Calculated properties

Formula, Space group, Method, Result
Bi4WO8Te, Ima2, r2SCAN, density 9.29 g/cm³; energy above competing phases 7 meV/atom; cohesive energy 4.53 eV/atom
intermetallic AuInGa, R-3m, r2SCAN, net magnetic moment 0.00 μB per atom